First-principles data

| Compound | Space group | System | Method | Remark | Result | experiment |
|---|---|---|---|---|---|---|
| LiTlCl4 | C2/m | - | LDA | - | computed E_gap 2.01 eV | - |
| Au2Ga2Sb (0001) | P63/mmc, No. 194 | 6.4 Å thick film | r2SCAN+SOC | - | work function 4.34 eV | - |
| Nb5Se4 | I4/m, No. 87 | aluminum at the niobium position (7-fold site), site fraction 1/15 | PBEsol | - | DOS near E_F (about ±0.4 eV) 0.518 states/eV per atom | - |
| As2Ga3InP2 (0 1 0) | Cm, No. 8 | 4.0 Å thick film | r2SCAN | - | computed minimum vertical band gap 2.252 eV | - |
| BiCuS2 (11-20) | R-3m, No. 166 | 6.3 Å thick film | HSE06 | - | computed E_gap 1.12 eV | bulk BiCuS2 (Pnma): band gap 1.65 eV |
| Au4HfV (1 0 1) | P4/mmm, No. 123 | 12.8 Å thick film | PBEsol | - | surface energy 1.95 J/m2 | - |
| Ir2NiO6 | P42/mnm, No. 136 | - | LDA | - | magnetic moment per atom 0.14 μB per atom | - |
| BaIn9Ir2 | P6/mmm, No. 191 | tin at the indium position (10-fold site), site fraction 1/18 | PBEsol | - | substitution energy E_sub 0.15 eV | - |
| L12 CoPt3 | - | lead at the platinum position, site fraction 1/24 | HSE12 | - | DOS near E_F (about ±0.4 eV) 0.399 states/eV per atom; spin polarisation near the Fermi level -2.01 %; total magnetic moment per cell 27.25 μ_B; largest atomic spin magnetic moment 2.539 μ_B | - |
| Co2GeSn (0 0 1) | P21/c, No. 14 | 5.4 Å thick film | HISS | - | magnetic moment per atom 0.87 μB per atom | - |
| CuIr4La2Si3 | P-4m2, No. 115 | - | vdW-DF-cx | - | DOS near E_F (about ±0.4 eV) 0.511 states/eV per atom | - |
| BeHgS2 (1 0 0) | Pmn21, No. 31 | 5.5 Å thick film | HSE06 | - | computed E_gap 3.04 eV | - |
| C5Hf2Ta2W | R-3m, No. 166 | vanadium at the tungsten position, site fraction 1/4 | PBEsol | - | substitution energy E_sub -1.26 eV | - |
| GaIn3Sb4 | Cm, No. 8 | tin at the antimony position (site 6 of 8), site fraction 1/24 | r2SCAN | - | substitution energy E_sub 0.86 eV | - |
| As4La8PSe3 | R-3m, No. 166 | potassium at the lanthanum position (next to 3 As and 3 Se), site fraction 1/16 | mBEEF | doubtful: it includes the strain energy of another functional's geometry | substitution energy E_sub 1.53 eV | - |
| Mn5Rh | P-62m, No. 189 | - | SevenNet-0 (machine-learned potential) | - | atomic volume 11.7 Å3/atom | - |